Simulation summary

## LuHfTaO6 (Pc)
DFT-PBE results
total magnetic moment per atom: 0.00 μB/atom

## SmMn2SiC (Cmcm)
DFT-PBE results
remark: 4f moments left out
total magnetic moment per atom: 0.54 μB/atom

## ordered Cs0.5Li0.5N3 (P4/m)
DFT-r2SCAN results
total magnetic moment per atom: 0.00 μB/atom

## FeGaO2F2 (I4_1md)
r²SCAN+U results
total magnetic moment per atom: 0.00 μB/atom

## PbGeTeS (R3m)
DFT-PBE results
total magnetic moment per atom: 0.00 μB/atom

## Mg2IrH5 (P4/nmm)
DFT-r2SCAN results
total magnetic moment per atom: 0.00 μB/atom

## NbMnSi (P-62m)
DFT-PBE results
total magnetic moment per atom: 0.12 μB/atom

## SrNi3B2 (P6/mmm)
DFT-r2SCAN results
total magnetic moment per atom: 0.00 μB/atom

## IrSn2 (Fm-3m)
DFT-PBE results
total magnetic moment per atom: 0.00 μB/atom

## TlSbF6 (Fm-3m)
DFT-r2SCAN results
total magnetic moment per atom: 0.00 μB/atom

## Ta4VC5 (C2/m)
r²SCAN+rVV10 results
total magnetic moment per atom: 0.00 μB/atom

## OsBr2Cl2 (P-31m)
DFT-r2SCAN results
total magnetic moment per atom: 0.00 μB/atom

## PbCoF6 (C2/m)
r²SCAN+U results
total magnetic moment per atom: 0.00 μB/atom

## ThAgGeSb (P4/nmm)
DFT-r2SCAN results
total magnetic moment per atom: 0.00 μB/atom

## NbCo4Be2Si2 (P4/mmm)
DFT-r2SCAN results
total magnetic moment per atom: 0.00 μB/atom

## Ni2O3 (C2/m)
r²SCAN+U results
total magnetic moment per atom: 0.40 μB/atom